First-principles data

At the GGA-PBEsol level, Ta2F (C2/m) (remark: doubtful: it relaxed to a cell whose proportions differ from the given one's by over 8%) shows a formation energy of -0.81 eV per atom. According to r²SCAN, Pb3ZrTi2O9 (Cmmm) (remark: doubtful: it includes the strain energy of another functional's geometry) has a formation energy of -2.63 eV per atom. According to GGA-PBE, NbW3SSe7 (P3m1) (remark: doubtful: it includes the strain energy of another functional's geometry) has a formation energy of -0.63 eV per atom. According to TPSS, Ba2InTaO6 (P4/mmm) has a formation energy of -2.69 eV per atom.